Simulation summary

* SrInPb (Pnma): MACE-MPA-0 (machine-learned potential) volume 33 Å³ per atom
* Be₃CS (#156): PBE+D2 mean electronic relative permittivity 8.542